DFT-HSE06 predicts that a nearest-neighbor B_Si–C_Si pair in 3C-carborundum (most favourable atomic arrangement for each defect charge) (remark: the pair may not be bound; not checked against measurements) has a lowest principal value of the elastic dipole tensor for q = -1, EF = E_VBM (positive = expansive) of -23.5 eV, an elastic dipole tensor, middle principal component, q = -1, EF at VBM, positive if the defect expands the lattice of -23.3 eV and a most positive principal value of the elastic dipole tensor for charge state -1, Fermi level pinned at the VBM (positive for an expansive defect) of -23.0 eV.
DFT-r2SCAN gives F on O's site next to Ti on Zr's site in monoclinic ZrO2 (space group P21/c) (in its lowest form at each charge) (remark: not checked against measurements) a lowest principal value of the elastic dipole tensor for q = +1, EF = E_VBM (positive = expansive) of -11.8 eV, an elastic dipole tensor, middle principal component, q = +1, EF at VBM, positive if the defect expands the lattice of -5.1 eV and a most positive principal value of the elastic dipole tensor for charge state +1, Fermi level pinned at the VBM (positive for an expansive defect) of -4.2 eV.